Calculated properties

formula; space group; system; method; remark; result
gaseous W(CO)4(PH3); -; name: tetracarbonyl(phosphine)tungsten; binary-encounter-Bethe (BEB) theory on G0W0 levels//ωB97X-D3(BJ); not checked against measurements; "k_ion (Maxwellian electrons, k_BT = 2 eV) 1.5e-15 m³/s; k_ion (Maxwellian electrons, k_BT = 3 eV) 8e-15 m³/s; k_ion (Maxwellian electrons, k_BT = 5 eV) 3.9e-14 m³/s; k_ion (Maxwellian electrons, k_BT = 10 eV) 1.8e-13 m³/s"
hydroxylated rutile-SnO₂(110) carrying 4.7 terminal OH nm⁻² and 4.7 bridging OH nm⁻²; -; reaction O-H* + ZnMe2 → O-ZnMe* + CH4 (first ligand exchange), 1.29 nm² surface cell; transition-state theory on r2SCAN+rVV10; "this method missed its lab check on barriers; sensitive to the slab's thickness"; "log₁₀ of the first-order rate constant for reaction from the adsorbed state, in s⁻¹, at 300 °C 10.0; log₁₀ of the first-order rate constant for reaction from the adsorbed state, in s⁻¹, at 400 °C 10.4"
the gas-phase ligand exchange Ti(CH3)2F2 + Al(CH3)3 → Ti(CH3)3F + Al(CH3)2F; -; -; collision-limit rate theory on r2SCAN-D4//ωB97X-D3(BJ); "not checked against measurements; no saddle was found, and the real rate may be far lower"; "upper-bound log₁₀[k_∞(100 °C)/(cm³ molec⁻¹ s⁻¹)] -12.0; upper-bound log₁₀[k_∞(200 °C)/(cm³ molec⁻¹ s⁻¹)] -11.3; upper-bound log₁₀[k_∞(300 °C)/(cm³ molec⁻¹ s⁻¹)] -10.8; upper-bound log₁₀[k_∞(400 °C)/(cm³ molec⁻¹ s⁻¹)] -10.5"
amorphous In-Ga-Zn oxide (In:Ga:Zn = 1:4:1); -; "Ga atom (bonded to 4 O; 3.82 Å from the defect) at interstitial H (charge -1; as a hydroxyl; nearest metals Ga at 2.3 Å, Zn at 2.6 Å, Ga at 2.6 Å, In at 2.8 Å and Zn at 2.9 Å)"; HSE06 on r2SCAN geometries; "such values missed their lab check; a learned potential made the glass; metals trap two of the electrons, and in HSE06 such forms are almost never as stable as charge +1; includes a lasting rearrangement of the glass"; C_Q(⁷¹Ga) -17.9 MHz
thermal ALD of NiSi on Ni/Si-terminated NiSi(111) from Ni(iPr-amd)2, then Si₂H₆; -; doses: 10 Pa for 2 s then 100 Pa for 10 s, with 5 s purges, iPr-amd: N,N'-diisopropylacetamidinate; a mean-field microkinetic model on rev-vdW-DF2 (worse than guessing on published processes); "this model missed its lab check; growth from the precursor alone may be false; the precursor already loosens a ligand as it lands; the model has no sink for the precursor's carbon, so any that stays limits growth; no growth of NiSi, with solid C favoured; that may be false, as this functional puts deposition too far uphill"; "net Ni GPC at 400 °C 0.021 atoms/nm²; net Si GPC at 400 °C 0.042 atoms/nm²"
4H-SiC; -; Si-site vanadium neighboring Si-site Be, 4H polytype, charge 0, spin 1/2, on the hexagonal site of Si and the quasi-cubic site of Si, about C1 symmetry, nucleus: C with 1 Be at 1.82 Å and 3 Si at 1.85 to 1.87 Å, 3.19 Å from the atom with the most spin; r2SCAN on HSE06 geometries; in a test radical the isotropic part was over 25% off the all-electron value; "isotropic HFCC for ¹³C 20.6 MHz; b(¹³C) (where A∥ = a + 2b) 8.53 MHz"
gaseous InF3; -; name: indium trifluoride; binary-encounter-Bethe (BEB) theory on G0W0 levels//ωB97X-D3(BJ); not checked against measurements; electron energy at the ionization cross section maximum 117 eV
α-cristobalite SiO₂(101) surface with 4.9 single silanol groups per nm²; -; "C atom (in C3H9O4Si; bonded to 3 H and C) of the adsorbed product of the step O-SiHMe(OEt)* + O3 → O-SiMe(OEt)(OOOH)* (earlier: SiHMe(OEt)2 binds at O-H and loses OEt as EtOH), adsorbate coverage of 0.61 per nm²"; r2SCAN ΔSCF on r2SCAN+rVV10 geometries; "its lab check passed, but had no case like this; the product may have lower forms"; C 1s binding energy (referenced to the vacuum level of the adsorbate-free surface, calibrated to one measured line) 290.53 eV
bare (111)-oriented Cu; -; band of the symmetric Si-C stretch of CH3 bonded to Si (one mode per cell) at the reacting site after the step SiMe3(NMe2) → SiMe3* + NMe2*, cell area 0.9 nm²; rev-vdW-DF2; "not checked against measurements; the product may have lower forms"; IR band intensity per simulation cell (electric field along the surface normal) 5.6 km/mol
SiO₂/Si₀.₇₅Ge₀.₂₅(110) strained to Si; -; Si dangling bond (backed by three Si, a centre of the Pb family) near the interface, 0.9 Å into the Si0.75Ge0.25 from interface 1, total charge 0, reaction: Si-H + HF → Si-F + H2; r2SCAN; "one path at one site in one model; not checked against measurements"; "forward energy barrier 1.62 eV; backward barrier 2.16 eV; reaction energy -0.54 eV"
SiHCl₂NH₂ + NH₃ → SiHCl(NH₂)₂ + HCl TS (protolysis, gas phase); -; along the singlet reaction coordinate; ωB97X-D3(BJ); -; "imag. freq. (abs. value) 180 cm⁻¹; Σq_Hirshfeld (atoms of reactant 1) -0.26 e"
the gas-phase ligand exchange MoHCl4 + SiH4 → MoH2Cl3 + SiH3Cl; -; -; PW6B95-D3(BJ)//ωB97X-D3(BJ) (ωB97X-V for some structures); not checked against measurements; ΔH‡ (298 K, doublet path, vs. separated reactants) 33.7 kJ/mol
dimerized (100) face of Si₀.₅Ge₀.₅, each dimer carrying OH on its silicon atom and H on its germanium atom, with the OH groups zigzagging from side to side along the row; -; "C atom (in C8H25N4Zr; bonded to 3 H and N; one of 8 alike) of reacted Zr(NMe2)4 (turned into C8H25N4Zr (with H from the slab, on O)), adsorbate coverage of 0.82 per nm²"; r2SCAN ΔSCF on r2SCAN+rVV10 geometries; "its lab check passed, but had no case like this; one random arrangement of the alloy; other products may be lower"; C 1s binding energy (referenced to the vacuum level of the adsorbate-free surface, calibrated to one measured line) 290.33 eV
GaN (space group P6_3mc) doped with 6.1×10²⁰ cm⁻³ of Sb replacing 1.39% of the N atoms; -; regularly spaced neutral dopants, constrained to the pristine r2SCAN cell, no SO coupling; LAK on r2SCAN geometries; not checked against measurements; "ratio of doped to pristine conduction band velocity where E_F would lie with one electron per dopant, corrected for the array's zone folding 0.99; unfolded CB spectral weight at E_F assuming 1 e⁻ per dopant 95 %; contribution of antimony orbitals to the conduction band at the hypothetical Fermi surface for one electron per dopant 0.7 %; CB weight on replaced host atom (undoped, at E_F for n = N_dopant) 0.9 %"
Ir(111) surface step H₂O(a) → OH(a) + H(a) (1.9 MeCp/nm² preadsorbed); -; surface cell area 1.61 nm²; optB88-vdW//rev-vdW-DF2; the same calculation in rev-vdW-DF2 missed its lab check on clean surfaces' barriers; "E_TS − E_IS, with the adsorbed reactant as initial state 0.75 eV; reverse E_a relative to isolated adsorbed products 0.63 eV"
Rh_i in amorphous TeO₂; -; q = +1, E_F = E_g/2 above the VBM, average of the lowest-energy sites of all cells; HSE06 on r2SCAN geometries; "not checked against measurements; a learned potential made the glass"; E_sol vs. isolated Rh atom -3.83 eV
non-defective Si–O bond near the interface of HfO₂/SiO₂ on strained Si₀.₇₅Ge₀.₂₅(001) (lattice-matched to Si); -; 1.7 Å into the amorphous SiO2 from interface 1, the upper (001) face of Si0.75Ge0.25 against SiO2, total charge 0, reaction: among the atoms of Si-O + H2, a step that breaks Hf-H and H-H and forms O-H and Si-H; r2SCAN+rVV10 + transition-state theory with a kT/h prefactor; "one path at one site in one model; a more direct path may be much lower; not checked against measurements"; "order of magnitude, log10(k/s⁻¹), of the forward rate with zero-point vibrational energy correction at 125 °C -25.0; order of magnitude, log10(k/s⁻¹), of the forward rate with zero-point vibrational energy correction at 400 °C -9.3; log10(k_reverse [s⁻¹]) at 125 °C, incl. ZPE 2.4; log10(k_reverse [s⁻¹]) at 400 °C, incl. ZPE 6.9"
Al(CH₃CH(CH₂)CH₃)* → Al* + CH₃CH(CH₂)CH₃* on Al/Ru-terminated RuAl(110); -; -; rev-vdW-DF2; this method missed its lab check; E_TS − E_IS, with the adsorbed reactant as initial state 0.85 eV
clean TiN(100); -; "C atom (in CH3Al; bonded to 3 H and Al, and to Ti of the surface) of the adsorbed product of the step AlMe2* → AlMe* + Me* (earlier: AlMe3 monomer dissociates at its bond to Me), adsorbate coverage of 0.86 per nm²"; RPBE ΔSCF on r2SCAN+rVV10 geometries; "not checked against measurements; the program warned about the relaxation's electronic state; the product may have lower forms"; C 1s CLS (reference: C bonded to 3 H and Al in TMAl gas, WF of the adsorbate-free surface added) -2.88 eV
AlOs; Pm3̄m; Br trapped at a vacancy of Al, Br coordination: 8 Os + 6 Al; RPBE on rescaled r2SCAN geometries; "not checked against measurements; the small cell strains the interstitial, raising its energy; the lone vacancy reconstructs, with one Os atom moved from its own site to a site of Al"; "E_b of interstitial Br to the vacancy (no ZPE, E_b > 0 for attraction) 5.63 eV; Br–vacancy binding energy (relative to interstitial Br, positive for attraction, with r2SCAN ZPE correction) 5.66 eV"
O interstitial near the amorphous ZrO₂/amorphous Al₂O₃ interface; -; distance to interface 1 = 0.9 Å, in a-Al₂O₃, local coordination 2 Al + 1 Zr at q = +2, 3 Al at q = -2; HISS; "one site in one model; the defect moves or rebonds away from this site; the same calculation in HSE06 missed its lab check"; trap energy E_T − E_V for the +2/0 transition, with respect to the a-ZrO₂ valence band 1.67 eV
gaseous InMe2; -; name: dimethylindium; G0W0@ωB97X-D3(BJ)//ωB97X-D3(BJ); not checked against measurements; "vertical ionization energy from occupied level 7 (counted from the HOMO, degenerate levels as one) 21.4 eV; vertical ionization energy from occupied level 8 (counted from the HOMO, degenerate levels as one) 21.7 eV; vertical ionization energy from occupied level 9 (counted from the HOMO, degenerate levels as one) 23.9 eV; vertical ionization energy from occupied level 10 (counted from the HOMO, degenerate levels as one) 24.1 eV"
diffusion of the pair of substitutional Cl and a vacancy on Ni sites along the coincidence interface of NiAl(110) with O-terminated α-quartz SiO2(0001); -; 15:8 coincidence cell, rotation angle 30°, SiO₂ strained by 2.9% and 0.8%; RPBE; "the same calculation in r2SCAN missed its lab check; an idealized interface"; ΔE_seg (reference: same defect in bulk NiAl, negative = segregation favored) -5.29 eV
ZrHfO₄; Pc; Sr–La complex (Sr_Hf–La_Zr), polar orthorhombic phase, Hf and Zr in alternate (001) planes, charge 0, spin 1/2, about C1 symmetry, nucleus: Sr with 8 O at 2.31 to 3.11 Å, part of the defect, 5.73 Å from the atom with the most spin; HSE06; the defect's images may have set the spin's place; "⁸⁷Sr QCC (eQV_zz/h) -48.7 MHz; quadrupolar asymmetry parameter η_Q 0.84; site spin magnetisation (Voronoi-cell integration) 0.000 electrons"